First-principles data

HfTaC2 in R-3m, dilute Re solute | r²SCAN | solution energy of Re on the Ta site 1.21 eV | E_sol(Re_Ta) at the solubility limit 1.34 eV | volume change per Re atom substituting for Ta -2.4 Å3